| Formula | Case | Functional | Remark | Substitutional energy [eV] |
|---|---|---|---|---|
| B1 PbSe | bismuth replacing lead (BiPb), substitution level 1/16 | DFT (PBE) | doubtful | 0.85 |